Calculated properties

- tantalum nitride (TaN) (P-6m2, #187), suspended 1.34 nm diameter [0001]-oriented nanowire, wire stoichiometry Ta19N19, 38 atoms in the 1D unit cell, temperature 300 K, axial current flow: r2SCAN (remark: not checked against measurements; a lower magnetic state may have been missed; magnetic here, unlike the bulk, perhaps spuriously) ballistic conductance 5.01 G₀, ballistic conductance per cross-sectional area 0.274 ×10¹⁵ S/m², ratio to the bulk's ballistic conductance per area 11.6, ratio to the bulk's conductivity (at the same constant relaxation time) 11.5, share of the ballistic conductance in the majority spin channel 52 %
- niobium silicide (NbSi2) (P6_222, #180), suspended 0.82 nm diameter [10-10]-oriented nanowire, wire stoichiometry Nb10Si20, 30 atoms in the 1D unit cell, temperature 300 K, axial current flow: r2SCAN (remark: not checked against measurements; magnetic here, unlike the bulk, perhaps spuriously; its moments gain little, and may vanish with more k-points) ballistic conductance 3.29 G₀, ballistic conductance per cross-sectional area 0.482 ×10¹⁵ S/m², ratio to the bulk's ballistic conductance per area 1.40, ratio to the bulk's conductivity (at the same constant relaxation time) 1.74, share of the ballistic conductance in the majority spin channel 53 %